Mo3B4 (space group Immm) / r2SCAN+rVV10 / volume: 10 Å³ per atom